Calculations on triclinic CuNbO₃F [P1̄] with DFT-r2SCAN yield an elastic constant (C24) of 15.3 GPa, an elastic constant (C25) of -1.0 GPa, an elastic constant (C26) of -57.6 GPa, an elastic constant (C34) of 40.9 GPa, an elastic constant (C35) of 28.5 GPa and an elastic constant (C36) of -23.4 GPa.
With r²SCAN+rVV10, we obtain for monoclinic AsP₂ [C2/m] an interband ε2 (0.5 eV) of 3.3, an interband ε2 (0.75 eV) of 3.2, an interband ε2 (1 eV) of 3.9, an interband ε2 (1.25 eV) of 4.1, an interband ε2 (1.5 eV) of 3.5 and an interband ε2 (2 eV) of 4.2.